Relaxed structures from a DFT study of an adlayer of acac on Pt(111)

They can include metastable forms and reference structures, such as a clean host or a free molecule. Learned potentials proposed many of the starting structures, and made any amorphous part.

A slab (C15H21O6Pt100), relaxed in rev-vdW-DF2 with the first 50 atoms held:
142
Lattice="13.9799 0 0 -6.99 12.107 0 0 0 27.5" pbc="T T F"
Pt 0 0 6
Pt 2.796 0 6
Pt 5.592 0 6
Pt 8.388 0 6
Pt 11.184 0 6
Pt -1.398 2.421 6
Pt 1.398 2.421 6
Pt 4.194 2.421 6
Pt 6.99 2.421 6
Pt 9.786 2.421 6
Pt -2.796 4.843 6
Pt 0 4.843 6
Pt 2.796 4.843 6
Pt 5.592 4.843 6
Pt 8.388 4.843 6
Pt -4.194 7.264 6
Pt -1.398 7.264 6
Pt 1.398 7.264 6
Pt 4.194 7.264 6
Pt 6.99 7.264 6
Pt -5.592 9.686 6
Pt -2.796 9.686 6
Pt 0 9.686 6
Pt 2.796 9.686 6
Pt 5.592 9.686 6
Pt 0 1.614 8.283
Pt 2.796 1.614 8.283
Pt 5.592 1.614 8.283
Pt 8.388 1.614 8.283
Pt 11.184 1.614 8.283
Pt -1.398 4.036 8.283
Pt 1.398 4.036 8.283
Pt 4.194 4.036 8.283
Pt 6.99 4.036 8.283
Pt 9.786 4.036 8.283
Pt -2.796 6.457 8.283
Pt 0 6.457 8.283
Pt 2.796 6.457 8.283
Pt 5.592 6.457 8.283
Pt 8.388 6.457 8.283
Pt -4.194 8.878 8.283
Pt -1.398 8.878 8.283
Pt 1.398 8.878 8.283
Pt 4.194 8.878 8.283
Pt 6.99 8.878 8.283
Pt -5.592 11.3 8.283
Pt -2.796 11.3 8.283
Pt 0 11.3 8.283
Pt 2.796 11.3 8.283
Pt 5.592 11.3 8.283
Pt 4.193 0.8 10.547
Pt 6.995 0.797 10.542
Pt 9.82 0.791 10.537
Pt 12.593 0.804 10.545
Pt 0.013 3.243 10.512
Pt 8.368 3.208 10.536
Pt 11.186 3.257 10.536
Pt 1.412 5.641 10.533
Pt 6.975 5.645 10.512
Pt 4.199 5.654 10.531
Pt 9.79 5.654 10.544
Pt -2.788 8.075 10.549
Pt 2.797 8.066 10.531
Pt 1.418 10.474 10.512
Pt 7.005 10.484 10.548
Pt 1.389 0.787 10.576
Pt 2.827 3.209 10.557
Pt 5.591 3.206 10.586
Pt -1.401 5.661 10.583
Pt -0.018 8.052 10.554
Pt 5.6 8.099 10.556
Pt 8.417 8.065 10.576
Pt -1.398 10.507 10.574
Pt 4.221 10.494 10.585
Pt -4.187 10.489 10.694
Pt -1.383 2.448 12.788
Pt 9.796 2.418 12.79
Pt 1.378 2.482 12.805
Pt 2.808 4.847 12.845
Pt 5.564 4.846 12.841
Pt 8.369 4.829 12.781
Pt 0.037 4.867 12.849
Pt 6.958 7.204 12.805
Pt 1.419 7.253 12.838
Pt 4.196 7.254 12.836
Pt 2.821 9.645 12.845
Pt 0.084 9.669 12.803
Pt 1.433 12.08 12.79
Pt 2.762 0.022 12.898
Pt 5.641 0.011 12.885
Pt 13.954 0.021 12.891
Pt 7.003 2.455 12.882
Pt -2.749 4.82 12.88
Pt 9.788 7.22 12.89
Pt 8.403 9.636 12.904
Pt -2.742 9.709 12.899
Pt 4.169 12.086 12.884
Pt 4.186 2.409 12.966
Pt -1.386 7.28 12.965
Pt 5.62 9.671 12.967
O 2.948 0.704 14.849
O -2.243 9.207 14.85
C 5.311 0.498 14.91
C 4.089 1.426 14.912
C -3.601 7.262 14.913
C -2.187 7.859 14.912
O 7.714 9.446 14.851
C 6.518 10.072 14.914
C 6.71 11.595 14.915
O 7.103 2.104 15.045
O 10.874 4.908 15.045
O 11.413 0.236 15.054
C 12.616 0.344 15.417
C 6.594 1.007 15.41
C 10.181 5.896 15.414
H -4.293 7.98 15.383
H -1.955 11.647 15.378
H -6.302 11.834 15.383
H 3.125 3.13 15.811
H -0.226 7.841 15.805
H 5.525 8.383 15.81
H 4.91 3.171 15.923
H -1.084 6.276 15.922
H 4.596 9.908 15.926
C 4.026 2.522 15.962
C -1.204 7.366 15.96
C 5.601 9.467 15.964
H -0.081 1.879 16.178
H 8.216 6.239 16.187
H 0.295 11.237 16.169
C 7.326 0.196 16.44
C 12.954 1.382 16.448
H 8.368 0.529 16.525
H 12.146 2.119 16.532
H 8.886 4.6 16.536
C 9.12 5.669 16.451
H 3.969 2.047 16.96
H -1.582 7.656 16.959
H 6.041 9.652 16.962
H 6.82 0.304 17.415
H 13.112 0.89 17.423
H 9.473 6.051 17.424

A slab (C15H21O6Pt100), relaxed in rev-vdW-DF2 with the first 50 atoms held:
142
Lattice="13.9799 0 0 -6.99 12.107 0 0 0 27.5" pbc="T T F"
Pt 0 0 6
Pt 2.796 0 6
Pt 5.592 0 6
Pt 8.388 0 6
Pt 11.184 0 6
Pt -1.398 2.421 6
Pt 1.398 2.421 6
Pt 4.194 2.421 6
Pt 6.99 2.421 6
Pt 9.786 2.421 6
Pt -2.796 4.843 6
Pt 0 4.843 6
Pt 2.796 4.843 6
Pt 5.592 4.843 6
Pt 8.388 4.843 6
Pt -4.194 7.264 6
Pt -1.398 7.264 6
Pt 1.398 7.264 6
Pt 4.194 7.264 6
Pt 6.99 7.264 6
Pt -5.592 9.686 6
Pt -2.796 9.686 6
Pt 0 9.686 6
Pt 2.796 9.686 6
Pt 5.592 9.686 6
Pt 0 1.614 8.283
Pt 2.796 1.614 8.283
Pt 5.592 1.614 8.283
Pt 8.388 1.614 8.283
Pt 11.184 1.614 8.283
Pt -1.398 4.036 8.283
Pt 1.398 4.036 8.283
Pt 4.194 4.036 8.283
Pt 6.99 4.036 8.283
Pt 9.786 4.036 8.283
Pt -2.796 6.457 8.283
Pt 0 6.457 8.283
Pt 2.796 6.457 8.283
Pt 5.592 6.457 8.283
Pt 8.388 6.457 8.283
Pt -4.194 8.878 8.283
Pt -1.398 8.878 8.283
Pt 1.398 8.878 8.283
Pt 4.194 8.878 8.283
Pt 6.99 8.878 8.283
Pt -5.592 11.3 8.283
Pt -2.796 11.3 8.283
Pt 0 11.3 8.283
Pt 2.796 11.3 8.283
Pt 5.592 11.3 8.283
Pt 4.193 0.8 10.547
Pt 6.995 0.797 10.542
Pt 9.819 0.791 10.537
Pt 12.593 0.804 10.544
Pt 0.013 3.243 10.512
Pt 8.368 3.207 10.536
Pt 11.186 3.257 10.535
Pt 1.412 5.641 10.533
Pt 6.975 5.645 10.512
Pt 4.199 5.654 10.531
Pt 9.79 5.654 10.543
Pt -2.788 8.076 10.549
Pt 2.796 8.066 10.531
Pt 1.417 10.474 10.512
Pt 7.005 10.484 10.548
Pt 1.389 0.787 10.576
Pt 2.827 3.209 10.557
Pt 5.591 3.206 10.586
Pt -1.401 5.661 10.583
Pt -0.018 8.052 10.554
Pt 5.6 8.099 10.556
Pt 8.418 8.065 10.576
Pt -1.398 10.508 10.575
Pt 4.221 10.494 10.585
Pt -4.187 10.489 10.694
Pt -1.383 2.448 12.788
Pt 9.796 2.418 12.79
Pt 1.378 2.482 12.805
Pt 2.808 4.848 12.845
Pt 5.564 4.847 12.841
Pt 8.369 4.829 12.781
Pt 0.037 4.867 12.848
Pt 6.958 7.204 12.805
Pt 1.419 7.253 12.838
Pt 4.195 7.254 12.836
Pt 2.82 9.645 12.845
Pt 0.084 9.67 12.803
Pt 1.432 12.08 12.791
Pt 2.762 0.022 12.898
Pt 5.641 0.012 12.886
Pt 13.954 0.021 12.891
Pt 7.002 2.455 12.882
Pt -2.749 4.82 12.88
Pt 9.789 7.219 12.89
Pt 8.403 9.635 12.904
Pt -2.742 9.709 12.899
Pt 4.168 12.086 12.884
Pt 4.186 2.409 12.967
Pt -1.386 7.28 12.966
Pt 5.62 9.671 12.967
O 2.948 0.704 14.849
C 5.312 0.5 14.91
C 4.088 1.427 14.912
C -3.601 7.26 14.912
C -2.188 7.86 14.912
O -2.246 9.207 14.851
O 7.713 9.447 14.851
C 6.518 10.073 14.914
C 6.71 11.596 14.915
O 7.103 2.106 15.045
O 10.877 4.905 15.044
O 11.413 0.236 15.053
C 12.618 0.348 15.413
C 6.592 1.013 15.414
C 10.187 5.894 15.416
H -4.293 7.976 15.383
H -1.954 11.649 15.379
H -6.302 11.835 15.382
H 3.121 3.13 15.811
H -0.227 7.844 15.806
H 5.524 8.383 15.809
H 4.906 3.173 15.924
H -1.083 6.277 15.923
H 4.596 9.908 15.925
C 4.024 2.523 15.963
C -1.204 7.367 15.96
C 5.6 9.468 15.963
H -0.072 1.881 16.167
H 8.209 6.197 16.166
H 0.314 11.251 16.17
C 12.957 1.395 16.434
C 7.318 0.208 16.453
H 12.154 2.139 16.504
C 9.129 5.667 16.457
H 8.351 0.56 16.562
H 8.928 4.595 16.575
H 3.966 2.048 16.96
H -1.583 7.656 16.959
H 6.04 9.652 16.962
H 6.789 0.294 17.418
H 13.102 0.912 17.416
H 9.461 6.096 17.418

A slab (C20H28O8Pt100), relaxed in rev-vdW-DF2 with the first 50 atoms held:
156
Lattice="13.9799 0 0 -6.99 12.107 0 0 0 27.5" pbc="T T F"
Pt 0 0 6
Pt 2.796 0 6
Pt 5.592 0 6
Pt 8.388 0 6
Pt 11.184 0 6
Pt -1.398 2.421 6
Pt 1.398 2.421 6
Pt 4.194 2.421 6
Pt 6.99 2.421 6
Pt 9.786 2.421 6
Pt -2.796 4.843 6
Pt 0 4.843 6
Pt 2.796 4.843 6
Pt 5.592 4.843 6
Pt 8.388 4.843 6
Pt -4.194 7.264 6
Pt -1.398 7.264 6
Pt 1.398 7.264 6
Pt 4.194 7.264 6
Pt 6.99 7.264 6
Pt -5.592 9.686 6
Pt -2.796 9.686 6
Pt 0 9.686 6
Pt 2.796 9.686 6
Pt 5.592 9.686 6
Pt 0 1.614 8.283
Pt 2.796 1.614 8.283
Pt 5.592 1.614 8.283
Pt 8.388 1.614 8.283
Pt 11.184 1.614 8.283
Pt -1.398 4.036 8.283
Pt 1.398 4.036 8.283
Pt 4.194 4.036 8.283
Pt 6.99 4.036 8.283
Pt 9.786 4.036 8.283
Pt -2.796 6.457 8.283
Pt 0 6.457 8.283
Pt 2.796 6.457 8.283
Pt 5.592 6.457 8.283
Pt 8.388 6.457 8.283
Pt -4.194 8.878 8.283
Pt -1.398 8.878 8.283
Pt 1.398 8.878 8.283
Pt 4.194 8.878 8.283
Pt 6.99 8.878 8.283
Pt -5.592 11.3 8.283
Pt -2.796 11.3 8.283
Pt 0 11.3 8.283
Pt 2.796 11.3 8.283
Pt 5.592 11.3 8.283
Pt 1.406 0.808 10.536
Pt 6.985 0.789 10.547
Pt 9.804 0.809 10.535
Pt 12.588 0.825 10.543
Pt 8.414 3.207 10.54
Pt 1.391 5.624 10.531
Pt 6.99 5.636 10.526
Pt 9.802 5.642 10.541
Pt -2.767 8.067 10.549
Pt 8.396 8.077 10.505
Pt 6.993 10.48 10.518
Pt 4.194 0.797 10.551
Pt 0.012 3.232 10.637
Pt 2.796 3.21 10.563
Pt 5.568 3.234 10.559
Pt 11.195 3.234 10.607
Pt -1.398 5.631 10.566
Pt 4.206 5.663 10.566
Pt 0.009 8.043 10.557
Pt 2.784 8.042 10.589
Pt 5.569 8.071 10.552
Pt -4.192 10.515 10.564
Pt -1.401 10.496 10.557
Pt 1.405 10.51 10.572
Pt 4.208 10.514 10.558
Pt 7.001 2.439 12.776
Pt 2.815 4.815 12.78
Pt 8.387 4.837 12.806
Pt 7.033 7.274 12.802
Pt 9.744 7.291 12.806
Pt -0.003 9.634 12.807
Pt -5.584 9.686 12.847
Pt -2.839 9.668 12.85
Pt 2.829 9.672 12.813
Pt 5.641 9.679 12.842
Pt 7.002 12.066 12.776
Pt 1.349 2.44 12.89
Pt 4.229 2.389 12.893
Pt 9.762 2.365 12.943
Pt -1.403 2.451 12.903
Pt 5.605 4.825 12.874
Pt 11.145 4.829 12.899
Pt -1.462 7.281 12.897
Pt 1.475 7.261 12.865
Pt -1.418 12.035 12.867
Pt 1.378 12.05 12.852
Pt 4.221 12.08 12.891
Pt 2.785 0.01 12.951
Pt -0.01 4.92 12.969
Pt 4.267 7.278 12.96
O 8.516 0.637 14.81
O 1.569 1.748 14.846
O 1.242 6.632 14.834
C 10.885 0.479 14.902
C 2.678 0.992 14.897
C 9.634 1.378 14.889
C 3.935 1.883 14.906
C 0.112 5.892 14.899
C -1.12 6.816 14.918
O 5.661 0.213 15.009
O 12.629 2.125 15.014
O -2.911 5.215 15.06
O 5.767 5.156 15.095
C 4.437 7.136 15.087
H 3.556 6.5 15.282
H 3.689 2.828 15.416
C 5.663 6.371 15.426
H -0.838 7.763 15.404
H 3.643 11.639 15.402
C 12.096 1.079 15.472
C 5.155 1.273 15.456
C -2.364 6.273 15.471
O 5.181 9.359 15.621
C 4.286 8.507 15.675
H 8.629 3.075 15.756
H 1.085 4.184 15.796
H 2.129 8.468 15.8
H -5.328 11.41 15.77
C 9.527 2.469 15.942
H 10.4 3.13 15.943
H 7.116 7.892 15.881
H -3.547 11.319 15.901
C -4.412 11.993 15.94
H -0.683 4.173 15.984
C 0.204 4.817 15.969
C 6.743 6.948 16.302
H -3.277 8.021 16.262
H 6.049 2.961 16.377
H 7.556 6.218 16.393
C 2.993 8.79 16.399
H 5.854 11.492 16.506
C 5.799 1.919 16.644
C -3.014 7.007 16.608
C 12.7 0.462 16.693
H 2.917 9.855 16.651
H 2.522 0.349 16.944
H -0.332 0.953 16.942
H 6.704 1.373 16.932
H 9.428 1.988 16.934
H 10.059 6.486 16.938
H 0.311 5.317 16.951
H 6.331 7.185 17.298
H 2.969 8.192 17.328
H -2.309 7.122 17.447
H 11.992 0.542 17.536
H 5.085 1.967 17.483

A slab (C20H28O8Pt100), relaxed in rev-vdW-DF2 with the first 50 atoms held:
156
Lattice="13.9799 0 0 -6.99 12.107 0 0 0 27.5" pbc="T T F"
Pt 0 0 6
Pt 2.796 0 6
Pt 5.592 0 6
Pt 8.388 0 6
Pt 11.184 0 6
Pt -1.398 2.421 6
Pt 1.398 2.421 6
Pt 4.194 2.421 6
Pt 6.99 2.421 6
Pt 9.786 2.421 6
Pt -2.796 4.843 6
Pt 0 4.843 6
Pt 2.796 4.843 6
Pt 5.592 4.843 6
Pt 8.388 4.843 6
Pt -4.194 7.264 6
Pt -1.398 7.264 6
Pt 1.398 7.264 6
Pt 4.194 7.264 6
Pt 6.99 7.264 6
Pt -5.592 9.686 6
Pt -2.796 9.686 6
Pt 0 9.686 6
Pt 2.796 9.686 6
Pt 5.592 9.686 6
Pt 0 1.614 8.283
Pt 2.796 1.614 8.283
Pt 5.592 1.614 8.283
Pt 8.388 1.614 8.283
Pt 11.184 1.614 8.283
Pt -1.398 4.036 8.283
Pt 1.398 4.036 8.283
Pt 4.194 4.036 8.283
Pt 6.99 4.036 8.283
Pt 9.786 4.036 8.283
Pt -2.796 6.457 8.283
Pt 0 6.457 8.283
Pt 2.796 6.457 8.283
Pt 5.592 6.457 8.283
Pt 8.388 6.457 8.283
Pt -4.194 8.878 8.283
Pt -1.398 8.878 8.283
Pt 1.398 8.878 8.283
Pt 4.194 8.878 8.283
Pt 6.99 8.878 8.283
Pt -5.592 11.3 8.283
Pt -2.796 11.3 8.283
Pt 0 11.3 8.283
Pt 2.796 11.3 8.283
Pt 5.592 11.3 8.283
Pt 6.982 0.808 10.54
Pt 0.023 3.215 10.535
Pt 8.392 3.226 10.534
Pt -1.408 5.653 10.542
Pt 1.402 5.662 10.521
Pt 4.191 5.677 10.524
Pt 6.985 5.656 10.516
Pt -0.014 8.068 10.537
Pt 2.805 8.098 10.524
Pt 5.596 8.094 10.528
Pt 1.407 10.498 10.519
Pt 6.99 10.491 10.516
Pt 1.414 0.809 10.558
Pt 4.197 0.833 10.61
Pt 9.803 0.824 10.558
Pt 12.559 0.811 10.562
Pt 2.802 3.236 10.577
Pt 5.557 3.234 10.564
Pt 11.173 3.254 10.567
Pt 9.803 5.659 10.569
Pt -2.792 8.087 10.593
Pt 8.415 8.057 10.555
Pt -4.179 10.504 10.561
Pt -1.408 10.507 10.559
Pt 4.197 10.534 10.575
Pt 8.38 0.015 12.8
Pt 13.964 0 12.79
Pt -1.384 2.447 12.798
Pt 6.976 2.471 12.805
Pt 0.029 4.888 12.792
Pt 2.802 4.925 12.822
Pt 5.584 4.904 12.815
Pt 8.337 4.878 12.794
Pt 1.439 7.302 12.821
Pt 4.197 7.307 12.839
Pt 6.956 7.291 12.833
Pt 0.056 9.714 12.803
Pt 2.806 9.702 12.838
Pt 5.576 9.699 12.845
Pt 8.332 9.699 12.806
Pt 2.785 0.009 12.871
Pt 5.615 0.065 12.873
Pt 1.386 2.472 12.867
Pt 9.772 2.471 12.865
Pt -2.781 4.875 12.913
Pt -1.35 7.318 12.858
Pt 9.746 7.299 12.892
Pt -2.783 9.717 12.916
Pt 11.17 0.029 13.005
Pt 4.174 2.506 13.013
O 9.539 2.197 15.032
O 1.493 2.355 15.004
C -2.701 5.01 15.028
C -2.704 9.856 15.037
C 10.826 0.159 15.088
C 3.939 2.456 15.096
O -1.238 6.924 15.071
O 9.764 6.905 15.111
O -1.265 11.795 15.149
O -4.268 11.701 15.15
C -1.418 5.703 15.335
H 4.534 1.578 15.403
H 6.574 2.982 15.393
H 11.288 3.987 15.425
H -2.674 8.825 15.407
C -1.442 10.569 15.379
H 3.672 11.231 15.421
C 9.694 1.033 15.478
C 10.095 5.766 15.513
C -3.928 10.552 15.512
C 2.553 2.289 15.647
H 5.987 10.783 15.572
C 12.119 0.687 15.695
C 4.538 3.718 15.694
H 0.175 0.02 15.777
H -0.395 3.89 15.931
H 6.433 4.696 15.933
O 12.294 1.868 15.975
C 6.012 3.687 16.027
O 3.837 4.68 15.994
H 0.609 5.398 15.988
H -0.449 8.737 15.983
H 0.594 10.202 15.962
C -0.389 4.967 16.147
H -5.131 8.895 16.096
C 6.167 11.754 16.054
H 7.773 0.447 16.182
C -0.409 9.815 16.177
H 8.955 4.148 16.287
C -4.744 9.826 16.544
C 8.782 0.618 16.598
C 9.312 5.134 16.627
H 8.469 5.77 16.92
H -5.572 10.447 16.897
C 2.427 2.08 17.13
H 6.104 3.363 17.081
H 2.133 11.814 17.106
H -0.658 5.086 17.215
H -0.624 9.981 17.25
H 6.138 11.629 17.152
H 8.704 1.445 17.321
H 1.407 1.765 17.38
H -4.104 9.521 17.389
H 3.159 1.335 17.474
H 9.972 4.948 17.491
H 2.649 3.035 17.632

A slab (C20H28O8Pt100), relaxed in rev-vdW-DF2 with the first 50 atoms held:
156
Lattice="13.9799 0 0 -6.99 12.107 0 0 0 27.5" pbc="T T F"
Pt 0 0 6
Pt 2.796 0 6
Pt 5.592 0 6
Pt 8.388 0 6
Pt 11.184 0 6
Pt -1.398 2.421 6
Pt 1.398 2.421 6
Pt 4.194 2.421 6
Pt 6.99 2.421 6
Pt 9.786 2.421 6
Pt -2.796 4.843 6
Pt 0 4.843 6
Pt 2.796 4.843 6
Pt 5.592 4.843 6
Pt 8.388 4.843 6
Pt -4.194 7.264 6
Pt -1.398 7.264 6
Pt 1.398 7.264 6
Pt 4.194 7.264 6
Pt 6.99 7.264 6
Pt -5.592 9.686 6
Pt -2.796 9.686 6
Pt 0 9.686 6
Pt 2.796 9.686 6
Pt 5.592 9.686 6
Pt 0 1.614 8.283
Pt 2.796 1.614 8.283
Pt 5.592 1.614 8.283
Pt 8.388 1.614 8.283
Pt 11.184 1.614 8.283
Pt -1.398 4.036 8.283
Pt 1.398 4.036 8.283
Pt 4.194 4.036 8.283
Pt 6.99 4.036 8.283
Pt 9.786 4.036 8.283
Pt -2.796 6.457 8.283
Pt 0 6.457 8.283
Pt 2.796 6.457 8.283
Pt 5.592 6.457 8.283
Pt 8.388 6.457 8.283
Pt -4.194 8.878 8.283
Pt -1.398 8.878 8.283
Pt 1.398 8.878 8.283
Pt 4.194 8.878 8.283
Pt 6.99 8.878 8.283
Pt -5.592 11.3 8.283
Pt -2.796 11.3 8.283
Pt 0 11.3 8.283
Pt 2.796 11.3 8.283
Pt 5.592 11.3 8.283
Pt 1.406 0.805 10.532
Pt 4.191 0.798 10.55
Pt 6.976 0.787 10.537
Pt 9.8 0.806 10.527
Pt 12.588 0.828 10.542
Pt 8.413 3.207 10.53
Pt 1.393 5.625 10.533
Pt 9.807 5.641 10.539
Pt 6.999 5.65 10.525
Pt 6.982 10.473 10.543
Pt 0.014 3.236 10.638
Pt 2.794 3.209 10.565
Pt 11.198 3.235 10.603
Pt 5.565 3.252 10.573
Pt -1.394 5.634 10.569
Pt 4.209 5.658 10.565
Pt 0.004 8.044 10.556
Pt 2.788 8.042 10.574
Pt -2.781 8.061 10.55
Pt 5.588 8.076 10.556
Pt 8.363 8.057 10.551
Pt -4.205 10.501 10.558
Pt -1.415 10.493 10.556
Pt 1.393 10.51 10.561
Pt 4.213 10.51 10.566
Pt 7.009 2.404 12.768
Pt 2.824 4.818 12.783
Pt 8.412 4.815 12.787
Pt 9.725 7.282 12.815
Pt -0.023 9.638 12.809
Pt 2.79 9.687 12.796
Pt 1.369 12.053 12.846
Pt 7.005 12.076 12.771
Pt 2.782 0.003 12.942
Pt 1.356 2.442 12.891
Pt 4.226 2.38 12.898
Pt 9.772 2.366 12.929
Pt -1.391 2.467 12.899
Pt 5.639 4.772 12.874
Pt 11.158 4.841 12.899
Pt -1.463 7.279 12.905
Pt 1.46 7.272 12.866
Pt 4.212 7.282 12.892
Pt -5.584 9.672 12.856
Pt -2.849 9.657 12.85
Pt 5.631 9.683 12.888
Pt -1.429 12.026 12.869
Pt 4.215 12.101 12.877
Pt 0.008 4.932 12.982
Pt 6.973 7.228 12.959
O 8.514 0.652 14.803
O 1.556 1.725 14.843
O 1.263 6.676 14.846
C 10.883 0.496 14.892
C 2.67 0.975 14.896
C 9.631 1.393 14.88
C 3.918 1.874 14.908
O 6.116 5.265 14.851
C 0.146 5.918 14.91
C 6.178 6.609 14.912
C -1.107 6.82 14.922
C 4.77 7.208 14.919
O 5.654 0.217 15.02
O 12.62 2.146 15.014
O -2.89 5.209 15.065
O 5.277 9.552 15.12
C 5.152 1.288 15.448
H 3.662 2.819 15.415
H 4.072 6.485 15.369
H -0.839 7.769 15.411
H 3.639 11.653 15.384
C 12.094 1.093 15.462
C -2.32 6.238 15.508
C 4.57 8.561 15.452
H 8.634 3.102 15.737
H 1.149 4.229 15.804
H 8.145 6.601 15.775
H -5.325 11.383 15.761
C 9.525 2.488 15.929
H 10.404 3.142 15.934
C 7.18 7.095 15.948
H 7.314 8.184 15.907
H -3.543 11.306 15.893
C -4.414 11.972 15.934
H -0.618 4.177 15.985
C 0.254 4.841 15.977
H 2.558 8.266 16.108
H 6.051 3.017 16.288
H 5.931 11.512 16.439
H -3.228 7.909 16.453
C 3.483 8.743 16.473
C 5.821 1.981 16.596
C 12.713 0.464 16.671
C -2.898 6.892 16.73
H 3.308 9.805 16.682
H 2.516 0.325 16.939
H -0.345 0.988 16.946
H 6.741 1.456 16.875
H 9.416 2.011 16.922
H 0.349 5.337 16.963
H 6.813 6.81 16.953
H 10.228 6.321 17.113
H 3.766 8.224 17.405
H 11.995 0.471 17.509
H 5.131 2.047 17.453
H -2.128 7.003 17.509

A slab (C20H28O8Pt100), relaxed in rev-vdW-DF2 with the first 50 atoms held:
156
Lattice="13.9799 0 0 -6.99 12.107 0 0 0 27.5" pbc="T T F"
Pt 0 0 6
Pt 2.796 0 6
Pt 5.592 0 6
Pt 8.388 0 6
Pt 11.184 0 6
Pt -1.398 2.421 6
Pt 1.398 2.421 6
Pt 4.194 2.421 6
Pt 6.99 2.421 6
Pt 9.786 2.421 6
Pt -2.796 4.843 6
Pt 0 4.843 6
Pt 2.796 4.843 6
Pt 5.592 4.843 6
Pt 8.388 4.843 6
Pt -4.194 7.264 6
Pt -1.398 7.264 6
Pt 1.398 7.264 6
Pt 4.194 7.264 6
Pt 6.99 7.264 6
Pt -5.592 9.686 6
Pt -2.796 9.686 6
Pt 0 9.686 6
Pt 2.796 9.686 6
Pt 5.592 9.686 6
Pt 0 1.614 8.283
Pt 2.796 1.614 8.283
Pt 5.592 1.614 8.283
Pt 8.388 1.614 8.283
Pt 11.184 1.614 8.283
Pt -1.398 4.036 8.283
Pt 1.398 4.036 8.283
Pt 4.194 4.036 8.283
Pt 6.99 4.036 8.283
Pt 9.786 4.036 8.283
Pt -2.796 6.457 8.283
Pt 0 6.457 8.283
Pt 2.796 6.457 8.283
Pt 5.592 6.457 8.283
Pt 8.388 6.457 8.283
Pt -4.194 8.878 8.283
Pt -1.398 8.878 8.283
Pt 1.398 8.878 8.283
Pt 4.194 8.878 8.283
Pt 6.99 8.878 8.283
Pt -5.592 11.3 8.283
Pt -2.796 11.3 8.283
Pt 0 11.3 8.283
Pt 2.796 11.3 8.283
Pt 5.592 11.3 8.283
Pt 6.982 0.808 10.54
Pt 0.023 3.215 10.535
Pt 8.392 3.225 10.534
Pt -1.408 5.653 10.542
Pt 1.402 5.662 10.521
Pt 4.191 5.677 10.524
Pt 6.984 5.655 10.516
Pt -0.014 8.068 10.538
Pt 2.805 8.098 10.524
Pt 5.596 8.094 10.528
Pt 1.406 10.498 10.519
Pt 6.99 10.491 10.516
Pt 1.414 0.809 10.558
Pt 4.197 0.833 10.61
Pt 9.803 0.824 10.558
Pt 12.559 0.811 10.562
Pt 2.802 3.236 10.577
Pt 5.557 3.234 10.564
Pt 11.173 3.254 10.566
Pt 9.803 5.659 10.569
Pt -2.792 8.087 10.593
Pt 8.415 8.057 10.555
Pt -4.179 10.504 10.561
Pt -1.408 10.507 10.559
Pt 4.197 10.534 10.575
Pt 8.38 0.015 12.8
Pt 13.964 -0.001 12.79
Pt -1.384 2.447 12.799
Pt 6.975 2.471 12.805
Pt 0.029 4.888 12.793
Pt 2.802 4.925 12.822
Pt 5.584 4.904 12.815
Pt 8.336 4.878 12.794
Pt 1.438 7.302 12.821
Pt 4.197 7.307 12.839
Pt 6.956 7.291 12.833
Pt 0.055 9.714 12.802
Pt 2.806 9.702 12.838
Pt 5.576 9.699 12.845
Pt 8.332 9.699 12.806
Pt 2.784 0.009 12.87
Pt 5.615 0.065 12.873
Pt 1.386 2.472 12.867
Pt 9.771 2.47 12.865
Pt -2.782 4.874 12.913
Pt -1.351 7.317 12.859
Pt 9.746 7.299 12.892
Pt -2.783 9.717 12.917
Pt 11.17 0.028 13.005
Pt 4.173 2.505 13.013
O 9.54 2.195 15.032
O 1.493 2.355 15.004
C -2.703 5.009 15.027
C -2.702 9.856 15.037
C 10.827 0.157 15.089
C 3.938 2.455 15.095
O -1.239 6.922 15.071
O 9.764 6.905 15.111
O -4.267 11.7 15.151
O -1.264 11.795 15.151
C -1.42 5.702 15.335
H 4.535 1.579 15.403
H 6.573 2.989 15.392
H 11.286 3.986 15.424
H -2.673 8.825 15.407
C -1.44 10.569 15.38
H 3.674 11.229 15.421
C 9.694 1.03 15.478
C 10.093 5.765 15.511
C -3.926 10.552 15.512
C 2.552 2.287 15.646
H 5.987 10.781 15.575
C 12.12 0.686 15.694
C 4.534 3.719 15.692
H 0.175 0.018 15.777
H -0.397 3.89 15.934
H 6.427 4.702 15.935
O 12.296 1.868 15.972
C 6.008 3.692 16.026
O 3.831 4.68 15.99
H 0.606 5.399 15.992
H -0.448 8.736 15.985
H 0.596 10.2 15.961
C -0.392 4.967 16.149
H -5.131 8.894 16.095
C 6.168 11.753 16.055
H 7.769 0.455 16.18
C -0.408 9.815 16.177
H 8.95 4.146 16.28
C -4.742 9.824 16.544
C 8.78 0.615 16.595
C 9.308 5.131 16.623
H 8.465 5.768 16.916
H -5.571 10.446 16.898
C 2.427 2.075 17.128
H 6.1 3.366 17.08
H 2.124 11.805 17.097
H -0.663 5.087 17.217
H 6.14 11.63 17.153
H 8.71 1.438 17.323
H -0.621 9.982 17.251
H 1.404 1.769 17.379
H -4.102 9.518 17.388
H 3.152 1.321 17.469
H 9.966 4.943 17.488
H 2.659 3.025 17.634
